Task: estimate the r²SCAN+rVV10 result for the reaction HfCl4 → HfCl3* + Cl* at a full inhibitor layer of iodoethane (bound by EtI → C2H4* + I* + ½ H2; 2.5 per nm²) on pristine Ru(0001) (1.57 nm² cell) (remark: an unconfirmed saddle; the inhibitors move aside, over an unknown barrier).
Answer: Bader charge of the reacting Hf atom at the transition state 2.17 e and Bader charge of the reacting Cl atom at the transition state -0.58 e

Task: estimate the harmonic transition-state theory on RPBE//rev-vdW-DF2 result for cyclo[C(C)CHCHCHCH]_ad + O_ad → cyclo[C(C)CCHCHCH]_ad + OH_ad on the (111) surface of Rh.
Answer: lg(k$_{f}$/s⁻¹) at 200 °C, site-normalised, unit coverages -3.8, lg(k$_{f}$/s⁻¹) at 300 °C, site-normalised, unit coverages -0.8, lg(k$_{f}$/s⁻¹) at 400 °C, site-normalised, unit coverages 1.3 and log10 k$_{b}$ (s⁻¹ per site, unit coverages) at 300 °C 4.5

Q: What does harmonic transition-state theory on RPBE//rev-vdW-DF2 give for CCN(ads) → C2(ads) + N(ads) on Si-terminated NiSi$_{2}$(111) (remark: the surface itself rearranges; a much lower path may exist)?
A: The log10 of the forward rate constant in s⁻¹ at 200 °C is -10.5, the log10 of the forward rate constant in s⁻¹ at 300 °C is -6.4, the log10 of the forward rate constant in s⁻¹ at 400 °C is -3.5 and the log10 k$_{b}$ (s⁻¹ per site, unit coverages) at 300 °C is 5.6.

Q: What does transition-state theory on HSE06-D3(BJ)//r²SCAN+rVV10 give for the reaction O-H* + Ru(dmbd)(CO)3 → O-Ru(CO)3(dmbd·H)* (Ru(dmbd)(CO)3 = tricarbonyl(2,3-dimethylbutadiene)ruthenium) at a full inhibitor layer of bis(dimethylamino)dimethylsilane (bound by SiMe2(NMe2)2 + H* → SiC4H12N* + C2H7N; 2.1 per nm²) on amorphous SiO2 with 4.1 OH per nm² (1.45 nm² cell, gas at 10 Pa) (remark: not checked against measurements; one patch of a glass that a learned potential made; the product can fall back, so it assumes a further step that takes 1 s; the slab has a lower form; with estimated vibrations)?
A: The common logarithm of the net per-site reaction rate in s⁻¹ at 150 °C, competition from other reactions ignored is -29.7, the common logarithm of the net per-site reaction rate in s⁻¹ at 250 °C, competition from other reactions ignored is -24.8 and the common logarithm of the net per-site reaction rate in s⁻¹ at 350 °C, competition from other reactions ignored is -22.8.

Q: What does r2SCAN give for P at an Ti site in a-TiN (mean over sites) (remark: not checked against measurements; a learned potential made the glass; some hops don't start from their lowest state; sites were chosen for an easy hop of the host's atom)?
A: The migration energy for exchange with a neighbouring Ti vacancy is 1.00 eV.

Task: estimate the PBE0-D3(BJ)/SMD//B3LYP-D4 result for Ge–O bond cleavage in Ge(OH)$_{3}$-OGe(OH)$_{3}$ (a cluster model of GeO$_{2}$) by HF in aqueous solution (3 further explicit waters, etchant at 1 mol/L, associative path) (remark: this method missed its lab check).
Answer: maximum Gibbs energy rise from the reactants or any minimum to a later transition state at 25 °C 30.7 kJ/mol and log₁₀(k$_{TST}$/s⁻¹) per bond (25 °C, [etchant] = 1 M) 7.4

Task: estimate the ωB97M-V//ωB97X-D3(BJ) result for the gas-phase dissociation GaMe2⁻ → GaMe + CH3⁻ (remark: not checked against measurements).
Answer: reaction energy for dissociation at 0 K 2.29 eV

Task: estimate the transition-state theory on optB88-vdW//r²SCAN+rVV10 result for HfCl4 adsorbed on a full inhibitor layer of aniline (bound by aniline + OH* → C6H6N* + H2O; 4.5 per nm²) on amorphous Al$_{2}$O$_{3}$ with 7.2×10¹⁴ OH/cm² (1.11 nm² cell, gas at 10 Pa) (remark: not checked against measurements; one patch of a glass that a learned potential made; the slab has a lower form; with estimated vibrations).
Answer: lg θ$_{eq}$ for molecular adsorption at 250 °C, with no reactions considered -9.1

Task: estimate the BEEF-vdW on rescaled rev-vdW-DF2 geometries result for substitutional Pt at a site 1.9 Å below the Pd(100) surface (remark: the same calculation in rev-vdW-DF2 missed its lab check on pure metals).
Answer: substitution energy E$_{sub}$ (Pt on the Pd site, elemental solid reference states) -0.05 eV and E$_{seg}$ (vs. equivalent site 3.9 Å deep, negative when this site is preferred) 0.02 eV

Q: What does rev-vdW-DF2//r²SCAN+rVV10 give for the etch step *NbOF + *F → NbOF2(g) (the Nb is an adatom, and takes F from the terrace) on Nb(110) with a terrace F coverage of 7.3 nm⁻² (1.23 nm² cell) (remark: not checked against measurements; the open-shell product is less sure)?
A: The overall energy barrier, desorption included (largest energy rise from any state to any later state) is 4.07 eV.

Q: What does PBEsol on HSE06 geometries give for a substitutional Mn impurity at the Hf site in m-hafnium dioxide (charge 0, spin 3/2, about C1 symmetry, nucleus: O with 1 Mn at 2.03 Å and 3 Hf at 2.16 to 2.27 Å, 2.03 Å from the atom with the most spin)?
A: The isotropic hyperfine interaction with the oxygen-17 nucleus is 0.76 MHz, the b(¹⁷O) in A∥ = a + 2b is 1.65 MHz, the ¹⁷O C$_{Q}$ is -3.37 MHz and the N↑ − N↓ in the atom's Voronoi cell is -0.004 electrons.

Task: estimate the CCSD(T)//PBE0-D3(BJ) result for the gas-phase reaction ReH(CO)5 → Re(CO)5 + H (remark: not checked against measurements).
Answer: bond dissociation enthalpy at 298 K 314.8 kJ/mol

Task: estimate the a collision-limit estimate on r²SCAN-D4//PBE0-D3(BJ) result for the gas-phase reaction TeH(NEt2) → TeH + NEt2 (remark: not checked against measurements; spin-orbit coupling is treated only roughly).
Answer: maximum possible log10 k∞ at 200 °C, k∞ in s⁻¹ 2.4, maximum possible log10 k∞ at 300 °C, k∞ in s⁻¹ 5.1 and maximum possible log10 k∞ at 400 °C, k∞ in s⁻¹ 6.9

Q: What does HSE06 on r²SCAN+rVV10 geometries give for polar orthorhombic (Pca21) HfO$_{2}$ with Fe on 12.5% of the cation sites and compensating vacancies on 3.12% of the O sites (stress-free, one quasi-random Hf28Fe4O62 cell, uniform polarization reversal with the polar and spacer layers swapping roles) (remark: the band's highest image may be no saddle; an electronic state is unsure; another path to the same state is lower)?
A: The theoretical bandgap (at the transition state) is 3.73 eV.

Q: What does r2SCAN give for the F interstitial in rhombohedral IGZO (ZnInGaO$_{4}$) [R3m, rhombohedral] (ordered model, charge -1)?
A: The radial distance R of the 3 nearest Ga atoms from F is 1.95 angstrom, the F–Ga bond-stretching force constant (3 nearest Ga neighbours) is 6.1 eV/Å², the radial distance R of the 3 nearest O atoms from F is 2.24 angstrom, the F–O bond-stretching force constant (3 nearest O neighbours) is 8.3 eV/Å², the F–O distance (4th to 6th nearest O atoms) is 2.44 angstrom and the F–O stretching force constant for the 4th to 6th nearest O atoms is 4.0 eV/Å².

Task: estimate the r2SCAN result for a substitutional Mo impurity at the Mg site in normal spinel magnesium aluminum oxide.
Answer: nearest-neighbour distance d$_{NN}$ of Mo (neighbour: O), charge +3 1.84 angstrom, molybdenum displacement from the lattice site in the +3 charge state 0.01 angstrom, nearest-neighbour distance d$_{NN}$ of Mo (neighbour: O), charge +2 1.92 angstrom, molybdenum displacement from the lattice site in the +2 charge state 0.01 angstrom, nearest-neighbour distance d$_{NN}$ of Mo (neighbour: O), charge +1 2.00 angstrom and molybdenum displacement from the lattice site in the +1 charge state 0.01 angstrom

Task: estimate the scalar-relativistic PBE0 result for an isolated neutral As–Te atom pair (lowest electronic state found, head-on collision, by centre-of-mass energy) (remark: not checked against measurements).
Answer: apsis of the collision at 1000 eV 0.665 angstrom and apsis of the collision at 3000 eV 0.470 angstrom

Q: What does r2SCAN give for antisite As on the Ga sublattice in gallium(III) arsenide (GaAs) (net spin 1 μB at charge +1 and 0 μB at charge 0) (remark: this level is far from its measurements; such barriers missed their lab check, and real ones can be far lower)?
A: The classical electron-capture energy barrier from the crossing of the configuration-coordinate curves, initial charge +1 is 0.16 eV, the non-radiative electron-capture barrier by Marcus theory, starting from charge state +1 is 0.16 eV, the classical activation energy for hole capture at charge 0, from the CC diagram is 0.63 eV and the hole capture barrier from Marcus theory (initial charge state 0) is 0.55 eV.

Q: What does TASK give for interstitial H near the interface of amorphous Al2O3 on β-Ga2O3(-201) (1.1 Å into the amorphous Al2O3 from interface 2, bonded to 1 O at charge +1, bonded to 1 Ga at charge -1) (remark: one site in one model; the H stays a proton, with its electrons on the stack's own atoms; the same calculation in HSE06 missed its lab check)?
A: The effective U for charge state 0 is -3.56 eV.

Task: estimate the HSE06 result for a substitutional Be impurity at the B site in c-boron nitride (in its lowest form at each charge) (remark: not checked against measurements).
Answer: relaxation volume ΔV$_{rel}$ of the -1 charge state, Fermi energy at the valence band edge 2.7 Å^3, V$_{rel}$ (q = -1, E$_{F}$ = CBM) 2.2 Å^3, slope of defect formation energy vs. (001) biaxial tensile strain, charge state -1, Fermi level at VBM -106 meV/% and formation energy strain slope, uniaxial tension ∥ [110], q = -1, E$_{F}$ − E$_{VBM}$ = 0 -53 meV/%

Task: estimate the r2SCAN result for an O atom (neighbours Ga at 1.85 Å (which has 5 O), Zn at 2.01 Å (5 O), In at 2.20 Å (5 O), In at 2.26 Å (6 O); 2.84 Å from the defect) at an O vacancy (charge +1; the missing O was bonded to 2 In and 2 Ga; nearest metals Ga at 1.9 Å, In at 2.0 Å, In at 2.6 Å, Ga at 2.7 Å and Zn at 3.0 Å) in amorphous mixed oxide of indium, gallium and zinc in the atomic proportions 2:3:1 (remark: not checked against measurements; a learned potential made the glass; this form is never the stable one in HSE06).
Answer: contact hyperfine parameter for O-17 -43.0 MHz, principal value of A(¹⁷O) with the smallest magnitude -32.1 MHz, intermediate-magnitude principal value of the ¹⁷O hyperfine tensor -32.2 MHz and ¹⁷O hyperfine tensor eigenvalue of greatest magnitude -64.8 MHz

Task: estimate the r²SCAN with HSE06 band edges result for a substitutional As impurity at the Si site in sinoite (disilicon dinitride oxide) (in the growth that favours it most, with chemical potentials relative to the elements of 0 eV for As and -1.69 eV for Si) (remark: the defect may not keep this charge in a larger cell; an unsure finite-size correction; not checked against measurements).
Answer: defect formation energy of the -5 charge state for E$_{F}$ at the valence band edge 33.39 eV

Q: What does HSE06 (partly with r²SCAN force constants) + T-matrix and Boltzmann transport give for interstitial Mg in zinc-blende GeSi [F-43m] (ordered model, charge +2, no free-carrier scattering) (remark: the same calculation in r2SCAN missed its lab check on dopants that give free carriers; the real, disordered material conducts heat much less well)?
A: The defect concentration for a 10% reduction in lattice thermal conductivity at 300 K is 1.6e+19 cm⁻³ and the defect concentration for a 50% reduction in lattice thermal conductivity at 300 K is 2.7e+20 cm⁻³.

Q: What does r²SCAN+rVV10 give for a shorted capacitor of wurtzite GaN (0001) between Ti-ended TiB2(0001) electrodes (8 cation planes thick, AlB2-type TiB2 strained to fit the film, abrupt single-domain model) (remark: not checked against measurements; the electrode is strained by up to 5.2%; carriers spilled into the film in r2SCAN+rVV10, so barriers and fields reflect a pinned band edge, not the interface)?
A: The out-of-plane zero-field polarization of the structure at the film center, relative to the layered hexagonal phase is 136.3 μC/cm2 and the electric displacement D at the film center is 139.5 μC/cm2.

Task: estimate the rev-vdW-DF2 result for BCl3 adsorbed on Mo(110) (remark: this method missed its lab check on binding energies).
Answer: ΔG$_{ads}$ (harmonic approximation, 200 °C, 10 Pa) -0.91 eV, ΔG$_{ads}$ (harmonic approximation, 300 °C, 10 Pa) -0.66 eV and ΔG$_{ads}$ (harmonic approximation, 400 °C, 10 Pa) -0.41 eV

Q: What does scalar-relativistic r²SCAN give for an isolated neutral Ne–Pd atom pair (lowest electronic state found, classical scattering by the repulsive part of the potential, Ne striking Pd at rest, by laboratory energy) (remark: not checked against measurements)?
A: The S$_{n}$(E = 119 eV) is 102 eV Å², the S$_{n}$(E = 357 eV) is 180 eV Å², the S$_{n}$(E = 1190 eV) is 300 eV Å² and the S$_{n}$(E = 3569 eV) is 424 eV Å².

Q: What does ωB97M-V/C-PCM//B3LYP-D4 give for the aqueous cleavage of the Si-C bond of Si(OH)3-CH2Cl (a cluster model of a low-k film, as made or after a plasma) by HF2⁻ (3 further explicit waters, etchant at 1 mol/L, associative path) (remark: this method missed its lab check; the change with temperature is unreliable)?
A: The log₁₀(k$_{TST}$/s⁻¹) per bond (80 °C, [etchant] = 1 M) is -7.0.

Task: estimate the HSE06 on r²SCAN geometries result for the intrinsic stacking fault on (111) in GaSb [F-43m] (under 2% compressive biaxial strain in the plane) (remark: not checked against measurements).
Answer: planar fault energy 33.6 mJ/m²

Task: estimate the ωB97M-V//ωB97X-D3(BJ) result for the homogeneous gas-phase silylation step Al(C$_{2}$H$_{5}$)$_{3}$ + SiH$_{4}$ → Al(C$_{2}$H$_{5}$)$_{2}$(SiH$_{3}$) + C$_{2}$H$_{6}$.
Answer: Eckart tunneling coefficient of the highest-lying transition state at 100 °C 4.5, Eckart tunneling coefficient of the highest-lying transition state at 200 °C 2.3, Eckart tunneling coefficient of the highest-lying transition state at 300 °C 1.7 and Eckart tunneling coefficient of the highest-lying transition state at 400 °C 1.5

Q: What does ωB97X-D3(BJ) give for the vapor-phase ligand metathesis of TiF$_{4}$ with Al(CH$_{3}$)$_{2}$Cl giving TiClF$_{3}$ and Al(CH$_{3}$)$_{2}$F?
A: The length of the reacting Ti–F bond in the first reactant is 1.74 angstrom, the first-reactant Mayer bond order for the Ti–F bond that undergoes reaction is 0.98, the Ti Hirshfeld charge (first reactant) is 0.84 e, the bond distance d(Al–Cl) (reactant 2, reacting bond) is 2.11 angstrom, the Mayer bond index for the Al-Cl bond that reacts in the second reactant is 1.14 and the Hirshfeld atomic charge q(Al) in the second reactant is 0.58 e.

Q: What does r²SCAN+rVV10//rev-vdW-DF2 give for the reaction OH* → H* + O* on Si-terminated PtSi(011) (axes b < a < c) (remark: the same calculation in rev-vdW-DF2 missed its lab check)?
A: The E$_{TS}$ − E$_{IS}$, with the adsorbed reactant as initial state is 1.69 eV.

Q: What does r2SCAN give for a Ga atom (bonded to 5 O; to 4 O without the defect; 2.67 Å from the defect) at interstitial H (charge -1; as a hydroxyl; nearest metals Zn at 2.4 Å, Zn at 2.4 Å, Zn at 2.6 Å, Ga at 2.7 Å and Ga at 2.8 Å) in amorphous mixed oxide of indium, gallium and zinc in the atomic proportions 1:3:6 (remark: such values missed their lab check; a learned potential made the glass; metals trap two of the electrons, and in HSE06 such forms are almost never as stable as charge +1; includes a lasting rearrangement of the glass)?
A: The ⁷¹Ga C_Q is -15.7 MHz and the EFG tensor asymmetry is 0.74.